DFT results

- excess Na atom in non-crystalline Ta4N5, largest-void insertion with ionic relaxation, mean of the per-site values: RPBE on r²SCAN geometries (remark: the same calculation in r2SCAN missed its lab check; a learned potential made the glass; the glass settled further at some sites; an estimate, as the glass settled further at some sites; single hops understate the barrier to diffusion) saddle-point solution energy of the lowest-barrier hop vs. bulk Na 2.37 eV
- excess Mo atom in non-crystalline TiB2, largest-void insertion with ionic relaxation, mean of the per-site values: DFT-r2SCAN (remark: this method missed its lab check; a learned potential made the glass; the glass settled further at some sites; an estimate, as the glass settled further at some sites; single hops understate the barrier to diffusion) saddle-point solution energy of the lowest-barrier hop vs. bulk Mo 1.93 eV
- excess Pd atom in non-crystalline WN, largest-void insertion with ionic relaxation, mean of the per-site values: RPBE on r²SCAN geometries (remark: the same calculation in r2SCAN missed its lab check; a learned potential made the glass; an estimate, as the glass settled further at some sites; the glass settled further at some sites; other atoms move most in some hops; single hops understate the barrier to diffusion) saddle-point solution energy of the lowest-barrier hop vs. bulk Pd 2.42 eV
- an extra Re atom in amorphous W2C, relaxed from the largest voids, mean over sites: DFT-r2SCAN (remark: this method missed its lab check; a learned potential made the glass; an estimate, as the glass settled further at some sites; the glass settled further at some sites; other atoms move most in some hops; single hops understate the barrier to diffusion) saddle-point solution energy of the lowest-barrier hop vs. bulk Re 2.84 eV
- excess Ti atom in non-crystalline Ta50Si20N30, largest-void insertion with ionic relaxation, mean of the per-site values: RPBE on r²SCAN geometries (remark: the same calculation in r2SCAN missed its lab check; a learned potential made the glass; an estimate, as the glass settled further at some sites; other atoms move most in some hops; single hops understate the barrier to diffusion) saddle-point solution energy of the lowest-barrier hop vs. bulk Ti 0.98 eV
- excess Re atom in non-crystalline Ta50Si20N30, largest-void insertion with ionic relaxation, mean of the per-site values: RPBE on r²SCAN geometries (remark: the same calculation in r2SCAN missed its lab check; a learned potential made the glass; an estimate, as the glass settled further at some sites; single hops understate the barrier to diffusion) saddle-point solution energy of the lowest-barrier hop vs. bulk Re 1.99 eV
- excess Si atom in non-crystalline Ru50Ti50, largest-void insertion with ionic relaxation, mean of the per-site values: RPBE on r²SCAN geometries (remark: not checked against measurements; a learned potential made the glass; the glass settled further at some sites; some hops end in hardly any well) saddle-point solution energy of the lowest-barrier hop vs. bulk Si -0.19 eV
- excess Sn atom in non-crystalline Ta2N, largest-void insertion with ionic relaxation, mean of the per-site values: DFT-r2SCAN (remark: this method missed its lab check; a learned potential made the glass; an estimate, as the glass settled further at some sites; single hops understate the barrier to diffusion) saddle-point solution energy of the lowest-barrier hop vs. bulk Sn 3.38 eV